We ran PBEsol on rescaled r²SCAN geometries on interstitial B (B_{i}) in ZrN in Fm-3m (B kicks out one N and occupies its site, B2H6 and H2 partial pressures of 1 bar each, neglecting compound formation) (remark: not checked against measurements) and found that its base-10 logarithm of the solid solubility of boron at 100 °C in atoms per matrix atom is -44.8, its base-10 logarithm of the solid solubility of boron at 400 °C in atoms per matrix atom is -22.4 and its base-10 logarithm of the solid solubility of boron at 800 °C in atoms per matrix atom is -11.8.